Computed values

HSE06 hybrid DFT predicts that RuV$_{2}$O$_{5}$ (P$\bar{1}$) has a magnetization M of 0.25 μB per atom.
r²SCAN+rVV10 predicts that Ru$_{3}$P$_{4}$ (C2/m) has a magnetization M of 0.00 μB per atom.
r²SCAN+rVV10 predicts that MgCdGe2As2P2 (C2) has a magnetization M of 0.00 μB per atom.
r²SCAN+rVV10 gives CuCr$_{2}$S$_{3}$Br (R$\bar{3}$m) a magnetization M of 0.86 μB per atom.
r²SCAN+U+rVV10 gives BiCoGeO5 (Pbam) a magnetization M of 0.00 μB per atom.
r2SCAN meta-GGA gives In$_{7}$Ge$_{3}$ (P$\bar{3}$) a magnetization M of 0.00 μB per atom.
r2SCAN meta-GGA predicts that Cu$_{3}$IrO$_{5}$ (P2$_{1}$) has a magnetization M of 0.00 μB per atom.
r²SCAN+U predicts that Mn$_{2}$FeOsO$_{6}$ (R3) has a magnetization M of 0.20 μB per atom.
r2SCAN meta-GGA gives SrHfPtAu2 (C2/c) a magnetization M of 0.00 μB per atom.
r2SCAN meta-GGA predicts that RbNaRuO$_{4}$ (P$\bar{6}$c2) has a magnetization M of 0.00 μB per atom.
r²SCAN+rVV10 predicts that CoHfS$_{3}$ (P3m1) (remark: the magnetic order is undecided) has a magnetization M of 0.01 μB per atom.
r2SCAN meta-GGA predicts that CoAl$_{2}$Si (Cmc2$_{1}$) has a magnetization M of 0.00 μB per atom.
r²SCAN+rVV10 gives CuAgBi (P$\bar{1}$) a magnetization M of 0.00 μB per atom.
r2SCAN meta-GGA gives CsPtAg (P4$_{2}$/mmc) (remark: the magnetic order is undecided) a magnetization M of 0.11 μB per atom.
r2SCAN meta-GGA predicts that FePd$_{6}$Au (P4/mmm) has a magnetization M of 0.66 μB per atom.
r²SCAN+rVV10 gives VSb (vanadium monoantimonide) (Cmcm) a magnetization M of 0.00 μB per atom.
r²SCAN+U gives Cu$_{3}$VO$_{6}$ (Cmc2$_{1}$) a magnetization M of 0.00 μB per atom.
r²SCAN+U+rVV10 gives Cr2Si4O11 (C2/m) a magnetization M of 0.00 μB per atom.
r²SCAN+rVV10 predicts that Al$_{2}$Zr$_{3}$P$_{8}$O$_{24}$F$_{10}$ (P$\bar{1}$) has a magnetization M of 0.00 μB per atom.
r²SCAN+rVV10 gives ScGaTe$_{2}$Se (Pnma) a magnetization M of 0.00 μB per atom.
r2SCAN meta-GGA gives CaNdNi$_{6}$ (R3m) (remark: 4f moments left out; the magnetic order is undecided) a magnetization M of 0.18 μB per atom.
r2SCAN meta-GGA gives TbRuO$_{4}$ (P2$_{1}$/c) (remark: 4f moments left out) a magnetization M of 0.00 μB per atom.
r2SCAN meta-GGA gives L21 ScNi$_{2}$Al a magnetization M of 0.00 μB per atom.
r²SCAN+rVV10 gives NiGaSbS4 (P4122) a magnetization M of 0.00 μB per atom.
r2SCAN meta-GGA gives Cu$_{7}$O$_{4}$(AsO$_{4}$)$_{2}$ (P$\bar{1}$) a magnetization M of 0.05 μB per atom.
r²SCAN+rVV10 gives Cs$_{4}$Pt(N$_{3}$)$_{2}$ (I$\bar{4}$2d) a magnetization M of 0.00 μB per atom.
r²SCAN+rVV10 predicts that ScSbF$_{6}$ (P2$_{1}$) has a magnetization M of 0.00 μB per atom.
r2SCAN meta-GGA predicts that Al$_{3}$B$_{2}$ (C2/m) has a magnetization M of 0.00 μB per atom.
r²SCAN+rVV10 predicts that HgBeO2 (Cccm) has a magnetization M of 0.00 μB per atom.
r2SCAN meta-GGA gives PdV2S4 (C2/m) a magnetization M of 0.00 μB per atom.
r²SCAN+rVV10 gives PtInS4 (P-1) a magnetization M of 0.00 μB per atom.
r2SCAN meta-GGA gives W5MnIr6 (Pmm2) a magnetization M of 0.00 μB per atom.